DFT results

A (110) thin film of VBaS3 (about 11 Å thick, with Te for the outermost S) was studied in hybrid DFT (HSE06) (remark: doubtful), where its theoretical E_gap equals 0.62 eV.
Within SOGGA, the (10-10) surface of SrNiO3 (P63mc) (18.5 Å film) is found to have an ionization potential of 3.97 eV.
A Bi_Hg center in Hg3AsS4Br (P6_3mc) (1 in 12) was studied in DFT (PBEsol) (remark: doubtful), where its ΔE_sub equals 0.93 eV.
A Cd_Pd center (next to 4 Ag and 8 Pd) in AgPd3 (Cmmm) (1 in 27) was studied in DFT (PBEsol), where its density of states within about 0.4 eV of the Fermi energy equals 1.012 states/eV per atom.
The (100) face of CuAg2SbSe4 (I-42m) (8.6 Å film) was studied in HISS, where its electron work function equals 5.46 eV.
Within LDA+U, a Hf_Mo center in wolframite-type MoMgO4 (1 in 4) is found to have a total spin magnetic moment of the cell of 1.999 Bohr magnetons and a largest atomic spin magnetic moment of 0.475 Bohr magnetons.
Ni4Co3In3 (P2/m) was studied in BLYP, where its theoretical E_gap equals 0.00 eV.
Within DFT (PBEsol), the (101) surface of Pu2Pd2In (P4/mbm) (3.5 Å film) (remark: not the ground state) is found to have an avg. NN distance rNN of 2.902 Å, a z_max − z_min of the slab's atomic positions of 3.037 Å and a min. internuclear distance of 2.846 Å.